Computed values

| Crystal | Symmetry | Case | Functional | Remark | Result |
|---|---|---|---|---|---|
| Yb$_{2}$Eu$_{2}$Bi$_{2}$O | I4/mmm | biaxially strained by +1.5% in the (001) plane | DFT (r2SCAN) | doubtful: the average over energy may be far from the value at the Fermi level itself, and can even change the other way | N(E) within ~0.2 eV of E$_{F}$ 0.666 states/eV per atom |
| A15 V$_{3}$Sn | - | biaxially strained by -0.5% in the (111) plane | hybrid DFT (HSE06) | - | N(E) within ~0.2 eV of E$_{F}$ 0.807 states/eV per atom; ΔE vs. the undeformed cell -0.106 meV atom⁻¹; direction-averaged in-plane stress σ$_{ip}$ (positive for tension) -0.048 GPa |
| Ag$_{3}$CuAl$_{2}$ | Amm2 | in the Ag$_{3}$CuIn$_{2}$ lattice | OFR2 | - | N(E) within ~0.2 eV of E$_{F}$ 0.282 states/eV per atom |
| Sc$_{2}$CuC$_{2}$ | C2/m | - | TASK | - | N(E) within ~0.2 eV of E$_{F}$ 0.265 states/eV per atom |
| Mg$_{3}$Sc$_{2}$Co$_{2}$ | C2/m | - | vdW-DF | - | N(E) within ~0.2 eV of E$_{F}$ 0.709 states/eV per atom |
| Ti$_{5}$Ni$_{3}$ | P4/mmm | biaxially strained by -1.2% in the (001) plane | DFT (PBEsol) | - | N(E) within ~0.2 eV of E$_{F}$ 1.077 states/eV per atom; ΔE vs. the undeformed cell 1.710 meV atom⁻¹; direction-averaged in-plane stress σ$_{ip}$ (positive for tension) -1.429 GPa |
| WMo$_{2}$SiN$_{2}$ | P4mm | - | WC | - | N(E) within ~0.2 eV of E$_{F}$ 0.440 states/eV per atom |
| AuAg | I41/amd | started as I41/amd | HSE03 | - | N(E) within ~0.2 eV of E$_{F}$ 0.244 states/eV per atom; average v$_{F}$ 13.55 10⁵ m/s |
| SbTe | Fm-3m | - | vdW-DF3-opt2 | - | N(E) within ~0.2 eV of E$_{F}$ 0.652 states/eV per atom; average v$_{F}$ 13.49 10⁵ m/s |
| Zr$_{5}$TaGe$_{4}$ | P4/m | - | DFT (r2SCAN) | doubtful: the k-mesh, or the interpolation on it, may be too coarse | N(E) within ~0.2 eV of E$_{F}$ 0.637 states/eV per atom |
| YScAu$_{2}$Cd$_{2}$ | P4/mmm | - | M06-SX | - | N(E) within ~0.2 eV of E$_{F}$ 0.267 states/eV per atom |
| MgLaAgPb$_{2}$ | I-4m2 | - | hybrid DFT (HSE06) | - | N(E) within ~0.2 eV of E$_{F}$ 0.483 states/eV per atom |
| CsNaCd$_{2}$Sb$_{2}$ | P-3m1 | ε_[1-100] = -1.5%, uniaxial | OFR2 | - | N(E) within ~0.2 eV of E$_{F}$ 0.050 states/eV per atom |
| Nb$_{4}$W$_{2}$RuCu | R-3m | - | HISS | - | N(E) within ~0.2 eV of E$_{F}$ 0.441 states/eV per atom |
| Mo$_{4}$RhPt$_{2}$Ni | Amm2 | - | DFT (r2SCAN) | - | N(E) within ~0.2 eV of E$_{F}$ 0.960 states/eV per atom |
| MgAuSb | P6$_{3}$mc | - | hybrid DFT (HSE06) | - | N(E) within ~0.2 eV of E$_{F}$ 0.160 states/eV per atom |
| Fe$_{2}$Al$_{3}$ | P-3m1 | - | DFT (r2SCAN) | not the ground state | N(E) within ~0.2 eV of E$_{F}$ 0.412 states/eV per atom; spin polarisation near the Fermi level -43.28 %; maximum site-projected spin moment 2.337 μ_B |
| Nb$_{5}$MoPt$_{4}$ | P4/mmm | - | WC | - | N(E) within ~0.2 eV of E$_{F}$ 1.029 states/eV per atom |
| tantalum mononitride (TaN) | P6$_{3}$/mmc | - | WC | - | N(E) within ~0.2 eV of E$_{F}$ 0.178 states/eV per atom |
| LaZrPd$_{6}$ | P4/mmm | ε_[100] = +1.5%, uniaxial | hybrid DFT (HSE06) | - | N(E) within ~0.2 eV of E$_{F}$ 0.160 states/eV per atom |
| W$_{2}$RuCo$_{5}$ | Amm2 | ε_[010] = -1.5%, uniaxial | DFT (r2SCAN) | - | N(E) within ~0.2 eV of E$_{F}$ 0.842 states/eV per atom; ΔE vs. the undeformed cell 3.841 meV atom⁻¹; longitudinal stress in uniaxial tension (+) or compression (−) -7.033 GPa |
| NpTe$_{2}$ | P4/nmm | - | r2SCAN+SOC | - | N(E) within ~0.2 eV of E$_{F}$ 0.318 states/eV per atom; maximum site-projected spin moment 3.806 μ_B; maximum magnitude of the site-projected orbital moment 1.447 μ_B |
| InMgSb | R3m | -3.6% (0001) biaxial strain, out-of-plane dimension fixed | DFT (r2SCAN) | - | N(E) within ~0.2 eV of E$_{F}$ 0.293 states/eV per atom; ΔE vs. the undeformed cell 22.27 meV atom⁻¹; direction-averaged in-plane stress σ$_{ip}$ (positive for tension) -3.939 GPa |
| Sr$_{3}$Al$_{2}$SnGe | Imm2 | - | DFT (r2SCAN) | - | N(E) within ~0.2 eV of E$_{F}$ 0.262 states/eV per atom |